| Formula | Symmetry | Method | Result |
|---|---|---|---|
| Lu2MgSe4 | Fd-3m | r²SCAN+rVV10 | per-axis rms displacement of Lu atoms from equilibrium at 0 K 0.036 Å; per-axis rms displacement of Mg atoms from equilibrium at 0 K 0.059 Å; per-axis rms displacement of Se atoms from equilibrium at 0 K 0.043 Å |
| Ba2ZnGe2O7 | P-421m | r2SCAN | per-axis rms displacement of Ba atoms from equilibrium at 0 K 0.038 Å; per-axis rms displacement of Zn atoms from equilibrium at 0 K 0.043 Å; per-axis rms displacement of Ge atoms from equilibrium at 0 K 0.037 Å; per-axis rms displacement of O atoms from equilibrium at 0 K 0.061 Å |